[r2SCAN meta-GGA] PbAl2O4 (Ama2), temperature: 300: highest directional κ_L at room temperature (r2SCAN) = 2.86 W m-1 K-1, average lattice thermal conductivity κ_L at room temperature without isotope scattering (Boltzmann transport equation, r2SCAN) = 2.26 W m-1 K-1, Γ_4ph/Γ_total of heat-carrying phonons at room temperature (r2SCAN, BTE) = 21.8 %, Λ_50 at room temperature (phonon BTE, r2SCAN) = 2.5 nm, aa component of the lattice thermal conductivity tensor at room temperature (BTE with r2SCAN force constants) = 1.99 W m-1 K-1, b-axis lattice thermal conductivity at room temperature from the Boltzmann transport equation with r2SCAN = 2.86 W m-1 K-1
[r2SCAN meta-GGA] Y2W3O12 (P2_1/c), temperature: 300: highest directional κ_L at room temperature (r2SCAN) = 0.98 W m-1 K-1, average lattice thermal conductivity κ_L at room temperature without isotope scattering (Boltzmann transport equation, r2SCAN) = 0.89 W m-1 K-1, Γ_4ph/Γ_total of heat-carrying phonons at room temperature (r2SCAN, BTE) = 12.0 %, Λ_50 at room temperature (phonon BTE, r2SCAN) = 1.1 nm, aa component of the lattice thermal conductivity tensor at room temperature (BTE with r2SCAN force constants) = 0.89 W m-1 K-1, b-axis lattice thermal conductivity at room temperature from the Boltzmann transport equation with r2SCAN = 0.98 W m-1 K-1